PBEsol run on tetragonal Al₂ZrSc₉ (#123), Ga substitutional on Al (Ga_Al), 1 of 4 replaced finished: electronic DOS in a window of about ±0.4 eV centered on the Fermi energy = 1.288 states/eV per atom
AM05 run on orthorhombic GaAu (#62), Si substitutional on Ga (Si_Ga), x_Si = 25% finished: electronic DOS in a window of about ±0.4 eV centered on the Fermi energy = 0.291 states/eV per atom
MS-B86bl run on cubic NiGa₇Co₈ (#227), large pair separation finished: electronic DOS in a window of about ±0.4 eV centered on the Fermi energy = 0.530 states/eV per atom, DOS spin polarization near EF = 16.92 %, net spin magnetic moment per cell = 6.022 μ_B, maximum atom-resolved spin moment = 0.759 μ_B
MGGAC run on tetragonal Rh₂LaCa (#123), neutral vacancy on the La sublattice (V_La), supercell size: 32 atoms finished: electronic DOS in a window of about ±0.4 eV centered on the Fermi energy = 0.490 states/eV per atom
r2SCAN+SOC run on trigonal Al₃Ga₃N₅As (#156), neutral vacancy on the Ga sublattice (V_Ga) (site 2 of 3), supercell size: 48 atoms finished: electronic DOS in a window of about ±0.4 eV centered on the Fermi energy = 0.073 states/eV per atom
r2SCAN run on rhombohedral Ti₄Ba₃O₉ (#166), neutral vacancy on the Ti sublattice (V_Ti) (site 2 of 2), supercell size: 32 atoms finished: electronic DOS in a window of about ±0.4 eV centered on the Fermi energy = 0.218 states/eV per atom, DOS spin polarization near EF = 70.97 %, net spin magnetic moment per cell = 4 μ_B, maximum atom-resolved spin moment = 0.602 μ_B
r2SCAN-L run on ThNiAl (P31m), Ge substituting for Al, 1 in 9 finished: electronic DOS in a window of about ±0.4 eV centered on the Fermi energy = 0.588 states/eV per atom
LDA run on monoclinic Si₈C₅Ge₃ (#8), P substitutional on Ge (P_Ge) (site 1 of 3), 1 of 6 replaced finished: electronic DOS in a window of about ±0.4 eV centered on the Fermi energy = 0.133 states/eV per atom